Simulation summary

formula  symmetry  system  theory  result
tetragonal SmCuIn2  I4/mmm, #139  -  PBEsol, harmonic  lowest optical phonon at Γ (negative if imaginary) by PBEsol 59 cm⁻¹; highest phonon at Γ without the LO shift by PBEsol 166 cm⁻¹; lowest phonon among the waves that double the cell (negative if imaginary) by PBEsol -5 cm⁻¹; top of the phonon spectrum by PBEsol 169 cm⁻¹
Ca14CdZnO16  P4/mmm  -  PBEsol, harmonic  lowest optical phonon at Γ (negative if imaginary) by PBEsol -149 cm⁻¹; highest phonon at Γ without the LO shift by PBEsol 485 cm⁻¹; lowest phonon among the waves that double the cell (negative if imaginary) by PBEsol -148 cm⁻¹; most imaginary phonon (negative, or 0 if there is none) by PBEsol -149 cm⁻¹; top of the phonon spectrum by PBEsol 552 cm⁻¹
trigonal Au3In2  P-3m1, #164  -  PBEsol, harmonic  lowest optical phonon at Γ (negative if imaginary) by PBEsol 42 cm⁻¹; highest phonon at Γ without the LO shift by PBEsol 153 cm⁻¹; lowest phonon among the waves that double the cell (negative if imaginary) by PBEsol -25 cm⁻¹; most imaginary phonon (negative, or 0 if there is none) by PBEsol -25 cm⁻¹; top of the phonon spectrum by PBEsol 161 cm⁻¹
tetragonal Ni2N  P4/mmm, #123  -  PBEsol, harmonic  lowest optical phonon at Γ (negative if imaginary) by PBEsol 195 cm⁻¹; highest phonon at Γ without the LO shift by PBEsol 748 cm⁻¹; lowest phonon among the waves that double the cell (negative if imaginary) by PBEsol 60 cm⁻¹; most imaginary phonon (negative, or 0 if there is none) by PBEsol 0 cm⁻¹; top of the phonon spectrum by PBEsol 778 cm⁻¹; mean phonon frequency by PBEsol 297 cm⁻¹
cubic Cu3TaTe4  P-43m, #215  element: Te  PBEsol, harmonic  lowest optical phonon at Γ (negative if imaginary) by PBEsol 62 cm⁻¹; highest phonon at Γ without the LO shift by PBEsol 225 cm⁻¹; lowest phonon among the waves that double the cell (negative if imaginary) by PBEsol 35 cm⁻¹; most imaginary phonon (negative, or 0 if there is none) by PBEsol 0 cm⁻¹; top of the phonon spectrum by PBEsol 226 cm⁻¹; mean phonon frequency by PBEsol 132 cm⁻¹
natisite-type Li2TiSiO5  -  -  PBEsol, harmonic  lowest optical phonon at Γ (negative if imaginary) by PBEsol -36 cm⁻¹; highest phonon at Γ without the LO shift by PBEsol 984 cm⁻¹; lowest phonon among the waves that double the cell (negative if imaginary) by PBEsol -91 cm⁻¹; most imaginary phonon (negative, or 0 if there is none) by PBEsol -91 cm⁻¹; top of the phonon spectrum by PBEsol 1027 cm⁻¹